{"compound": "orthorhombic strontium calcium tin nitride Sr4Ca3Sn3N2", "space_group": "Cmmm", "method": "DFT (r2SCAN)", "shortest Sr–N bond length [Å]": 2.43, "shortest Ca–N bond length [Å]": 2.45, "shortest Sn–Sn bond length [Å]": 3.15, "shortest Sr–Sn bond length [Å]": 3.40}